DFT results

Task: estimate the hybrid DFT (HSE06) result for a pair made of a fluorine dopant on an oxygen site and an iron dopant on a gallium site in beta-gallia (C2/m) (charge +1, spin 5/2, on the O site with 3 Ga at a mean 1.91 Å and the Ga site with 6 O at a mean 2.00 Å, about C1 symmetry, nucleus: Ga with 4 O at 1.83 to 1.86 Å, 3.35 Å from the atom with the most spin).
Answer: ⁶⁹Ga quadrupole coupling constant 15.5 MHz, EFG asymmetry (V_xx − V_yy)/V_zz 0.68, spin density integrated over the atom's Voronoi cell 0.007 electrons, N_s↑ − N_s↓ in the atom's PAW sphere 0.002 electrons, integrated p spin density inside the atomic PAW sphere 0.004 electrons and d-orbital spin population in the atom's PAW sphere 0.003 electrons

Q: What does hybrid DFT (HSE06) give for a pair made of a manganese dopant on a gallium site and a silicon dopant on a gallium site in alpha-gallium(III) nitride (charge +1, spin 2, about Cs symmetry, nucleus: Ga with 4 N at 1.94 to 1.96 Å, 3.16 Å from the atom with the most spin, mean of 2 alike)?
A: The ⁶⁹Ga quadrupole coupling constant is 3.16 MHz, the EFG asymmetry (V_xx − V_yy)/V_zz is 0.83, the spin density integrated over the atom's Voronoi cell is 0.009 electrons, the N_s↑ − N_s↓ in the atom's PAW sphere is 0.003 electrons, the integrated p spin density inside the atomic PAW sphere is 0.004 electrons and the d-orbital spin population in the atom's PAW sphere is 0.002 electrons.